Computed values

r²SCAN+rVV10 with HSE06 band edges run on Fm-3m Rh2P(111)/F-43m BAs(111)B interface (remark: this method failed a lab check: a barrier's change between two metals on one substrate) finished: n-type SBH = 1.56 eV, p-type SBH = 0.20 eV
r²SCAN with HSE06 band edges run on 3C-SiC(110)/Ti5Sn3 interface (remark: this method failed its lab check) finished: n-type SBH = -0.27 eV, p-type SBH = 2.49 eV
r²SCAN+rVV10 with HSE06 band edges run on P2_1/m Ta2Se3(10-1)/Cmcm InVO4(001) interface (remark: this method failed a lab check: a barrier's change between two metals on one substrate) finished: n-type SBH = 1.94 eV, p-type SBH = 2.71 eV
r²SCAN+rVV10 with HSE06 band edges run on RuAl(110) on La2SiO5(100) (X1 oxyorthosilicate structure) finished: n-type SBH = 2.83 eV
r²SCAN+rVV10 with HSE06 band edges run on Im-3m Ta(100)/Pmn2_1 Cu2MgSiSe4(010) interface (remark: this method failed a lab check: a barrier's change between two metals on one substrate) finished: n-type SBH = 1.03 eV, p-type SBH = 1.08 eV
r²SCAN with HSE06 band edges run on diamond(100)/TiAl3 interface (remark: this method failed its lab check) finished: n-type SBH = 3.64 eV, p-type SBH = 1.65 eV
r²SCAN with HSE06 band edges run on H-terminated diamond(100)/NbGe2 interface (remark: this method failed its lab check) finished: n-type SBH = 5.00 eV, p-type SBH = 0.29 eV
r²SCAN with HSE06 band edges run on Si(100)/V3Pt interface (remark: this method failed its lab check) finished: n-type SBH = 0.61 eV, p-type SBH = 0.51 eV